Calculated properties

Within r²SCAN+rVV10, a Si atom (bonded to 3 Cl and Si, and to O of the surface) of intact adsorbed Si2Cl6 on bare monoclinic HfO2(-111) (coverage 0.76 per nm²) (remark: at best metastable, as a reacted form is lower) is found to have a min. Si-Cl bond distance of 2.04 Å, a length of the longest silicon–chlorine bond of 2.37 Å, a bonded Si–Si distance of 2.38 Å, an interatomic distance of the Si-O bond (adsorbate to substrate) of 1.64 Å and a vertical offset Δz from the highest non-H atom of the pre-adsorption surface of 1.6 Å.
Within RPBE//r²SCAN+rVV10, the reaction O-H* + SiHMe(OEt)2 → O-SiHMe(OEt)* + EtOH (first ligand exchange) on (101)-oriented alpha-cristobalite SiO2 with a silanol number of 4.9 OH/nm2 (all single silanols) (A_cell = 1.63 nm²) (remark: r2SCAN+rVV10 missed its lab check on barriers) is found to have a reaction barrier with respect to the adsorbed initial state of 1.24 eV, a transition state energy E_TS referenced to the non-interacting reactants of 1.34 eV, an E(TS) − E(adsorbed products) of 1.34 eV and an effective barrier with desorption included (largest climb from any state to a later one along the reaction path) of 1.34 eV.